{"formula": "antimony–zinc defect pair in the GaN lattice", "xc": "VASP (PBE+U)", "trap energy measured from the top of the valence band [eV]": 1.545, "DLTS peak temperature Tm [K]": 1330, "coefficient of radiative electron capture [10⁻¹³ cm³/s]": 0.294}
{"formula": "Al₉Ga₂₇N₃₆:C", "xc": "VASP (HSE06 on PBE+U geometries)", "trap energy measured from the top of the valence band [eV]": 1.142, "hole capture barrier [eV]": 0.262, "DLTS peak temperature Tm [K]": 526, "EPL [eV]": 2.20}
{"formula": "Al₂₁Ga₉In₆N₃₆:C", "xc": "HSE06 with charge correction, and PBE+U band edges corrected to HSE06", "trap energy measured from the top of the valence band [eV]": 1.280}
{"formula": "C in 400 nm of Ga19In17N36, doped to 1e17 cm⁻³", "xc": "VASP (HSE06 on PBE+U geometries)", "trap energy measured from the top of the valence band [eV]": 0.9045, "base-10 logarithm of the SRH lifetime τ_SRH [s]": -8.78, "open-circuit photovoltage [V]": 1.23, "power conversion efficiency [%]": 9.71}
{"formula": "GaN:As", "xc": "VASP (PBE+U)", "trap energy measured from the top of the valence band [eV]": 0.2697, "hole capture barrier [eV]": 0.00325, "log10 hole capture coefficient [cm³/s]": -6.29, "EPL [eV]": 2.80}
{"formula": "4 nm layer of Al₁Ga₁₆In₁₉N₃₆:Sr", "xc": "VASP (PBE+U)", "trap energy measured from the top of the valence band [eV]": 0.7795, "base-10 logarithm of the SRH lifetime τ_SRH [s]": -9.03, "η_IQE at 1000 A cm⁻² [%]": 8.26}
{"formula": "zinc–phosphorus defect pair in the Ga₃₀In₆N₃₆ lattice", "xc": "HSE06 with charge correction, and PBE+U band edges corrected to HSE06", "trap energy measured from the top of the valence band [eV]": 0.9268}
{"formula": "Hg in a 250 nm thick Ga₁₈In₁₈N₃₆ layer doped to 1 × 10¹⁷ cm⁻³", "xc": "VASP (HSE06 on PBE+U geometries)", "trap energy measured from the top of the valence band [eV]": 0.7562, "base-10 logarithm of the SRH lifetime τ_SRH [s]": -7.78}
{"formula": "Sr in a 800 nm thick Ga₂₁In₁₅N₃₆ layer doped to 4 × 10¹⁷ cm⁻³", "xc": "VASP (PBE+U)", "trap energy measured from the top of the valence band [eV]": 0.7318, "base-10 logarithm of the SRH lifetime τ_SRH [s]": -8.08, "open-circuit photovoltage [V]": 1.37}
{"formula": "calcium–oxygen defect pair in the Al₁₈Ga₁₈N₃₆ lattice", "xc": "VASP (PBE+U)", "trap energy measured from the top of the valence band [eV]": 0.5234, "hole capture barrier [eV]": 2.85e-07, "log10 hole capture coefficient [cm³/s]": -6.86, "EPL [eV]": 3.26}
{"formula": "Li–O in GaN", "xc": "VASP (PBE+U)", "trap energy measured from the top of the valence band [eV]": 0.8984, "EPL [eV]": 1.83, "coefficient of radiative electron capture [10⁻¹³ cm³/s]": 0.190}
{"formula": "Al₂₅Ga₅In₆N₃₆:Mg", "xc": "VASP (HSE06 on PBE+U geometries)", "trap energy measured from the top of the valence band [eV]": 0.3413, "log10 hole capture coefficient [cm³/s]": -5.77, "EPL [eV]": 2.68, "coefficient of radiative electron capture [10⁻¹³ cm³/s]": 0.340}
{"formula": "Al₃Ga₃₃N₃₆:Ba", "xc": "VASP (PBE+U)", "trap energy measured from the top of the valence band [eV]": 1.272, "hole capture barrier [eV]": 0.374, "DLTS peak temperature Tm [K]": 617, "coefficient of radiative electron capture [10⁻¹³ cm³/s]": 0.0918}
{"formula": "10 nm layer of Ga₂₅In₁₁N₃₆:Ca", "xc": "VASP (PBE+U)", "trap energy measured from the top of the valence band [eV]": 0.4759, "base-10 logarithm of the SRH lifetime τ_SRH [s]": -3.90, "log10 of the internal quantum efficiency (IQE) at 10 A/cm² [%]": 1.92}
{"formula": "Ga₃₀In₆N₃₆:Sr", "xc": "VASP (PBE+U)", "trap energy measured from the top of the valence band [eV]": 0.8708, "log10 hole capture coefficient [cm³/s]": -6.70, "DLTS peak temperature Tm [K]": 398, "EPL [eV]": 1.20}
{"formula": "Al₁₇Ga₁₉N₃₆:Ca", "xc": "VASP (HSE06 on PBE+U geometries)", "trap energy measured from the top of the valence band [eV]": 1.019, "hole capture barrier [eV]": 0.125, "log10 hole capture coefficient [cm³/s]": -6.76, "DLTS peak temperature Tm [K]": 462}
{"formula": "Li–O in AlN", "xc": "VASP (PBE+U)", "trap energy measured from the top of the valence band [eV]": 1.341, "hole capture barrier [eV]": 0.220, "DLTS peak temperature Tm [K]": 578}
{"formula": "Al₁Ga₃₅N₃₆:C", "xc": "VASP (PBE+U)", "trap energy measured from the top of the valence band [eV]": 0.9013, "hole capture barrier [eV]": 0.224, "log10 hole capture coefficient [cm³/s]": -6.94, "DLTS peak temperature Tm [K]": 414}
{"formula": "cadmium–oxygen defect pair in the GaN lattice", "xc": "VASP (PBE+U)", "trap energy measured from the top of the valence band [eV]": 0.2062, "log10 hole capture coefficient [cm³/s]": -6.48, "DLTS peak temperature Tm [K]": 99.8, "EPL [eV]": 2.83}
{"formula": "Al₁Ga₁₇In₁₈N₃₆ (4 nm thick) with Ba-O defects", "xc": "HSE06 with charge correction, with the valence edge from PBE+U shifted to HSE06", "trap energy measured from the top of the valence band [eV]": 0.7113}
{"formula": "sodium–oxygen defect pair in the AlN lattice", "xc": "VASP (PBE+U)", "trap energy measured from the top of the valence band [eV]": 1.612, "hole capture barrier [eV]": 0.665, "log10 hole capture coefficient [cm³/s]": -9.57, "coefficient of radiative electron capture [10⁻¹³ cm³/s]": 0.178}
{"formula": "Ga₁₅In₂₁N₃₆ layer (400 nm, 1×10^17 cm^-3 doping) with Na–O defect pairs", "xc": "VASP (PBE+U)", "trap energy measured from the top of the valence band [eV]": 0.8895, "base-10 logarithm of the SRH lifetime τ_SRH [s]": -9.04, "open-circuit photovoltage [V]": 0.925}
{"formula": "Sr in 5 nm of Ga20In16N36", "xc": "VASP (PBE+U)", "trap energy measured from the top of the valence band [eV]": 0.7507, "capture barrier for electrons [eV]": 0.219, "base-10 logarithm of the SRH lifetime τ_SRH [s]": -7.25}
{"formula": "Al₁₂Ga₂₄N₃₆:Ba", "xc": "HSE06 with charge correction, and PBE+U band edges corrected to HSE06", "trap energy measured from the top of the valence band [eV]": 1.457}
{"formula": "Ba–O in 20 nm of Ga17In19N36", "xc": "VASP (PBE+U)", "trap energy measured from the top of the valence band [eV]": 0.6001, "capture barrier for electrons [eV]": 0.180}
{"formula": "Al₆Ga₃₀N₃₆:C", "xc": "HSE06 with charge correction, and PBE+U band edges corrected to HSE06", "trap energy measured from the top of the valence band [eV]": 1.080}
{"formula": "8 nm layer of Al₁Ga₁₈In₁₇N₃₆:Ca", "xc": "HSE06 with charge correction, with the valence edge from PBE+U shifted to HSE06", "trap energy measured from the top of the valence band [eV]": 0.5373}
{"formula": "10 nm layer of Al₉Ga₁₄In₁₃N₃₆:Ba", "xc": "VASP (HSE06 on PBE+U geometries)", "trap energy measured from the top of the valence band [eV]": 1.068, "base-10 logarithm of the SRH lifetime τ_SRH [s]": -5.98, "log10 of the internal quantum efficiency (IQE) at 10 A/cm² [%]": 1.91}
{"formula": "Ga₃₂In₄N₃₆:Mg", "xc": "VASP (HSE06 on PBE+U geometries)", "trap energy measured from the top of the valence band [eV]": 0.2209, "hole capture barrier [eV]": 0.000413, "log10 hole capture coefficient [cm³/s]": -4.49, "EPL [eV]": 2.33}
{"formula": "strontium–oxygen defect pair in the GaN lattice", "xc": "VASP (PBE+U)", "trap energy measured from the top of the valence band [eV]": 0.5334, "log10 hole capture coefficient [cm³/s]": -6.50, "coefficient of radiative electron capture [10⁻¹³ cm³/s]": 1.16}
{"formula": "Al₄Ga₂₆In₆N₃₆:Ca", "xc": "VASP (PBE+U)", "trap energy measured from the top of the valence band [eV]": 0.5833, "log10 hole capture coefficient [cm³/s]": -6.14, "DLTS peak temperature Tm [K]": 263, "EPL [eV]": 1.63}
{"formula": "30 nm layer of Ga₂₃In₁₃N₃₆:Ba", "xc": "VASP (HSE06 on PBE+U geometries)", "trap energy measured from the top of the valence band [eV]": 1.027, "capture barrier for electrons [eV]": 0.112, "base-10 logarithm of the SRH lifetime τ_SRH [s]": -8.61, "η_IQE at 1000 A cm⁻² [%]": 11.4}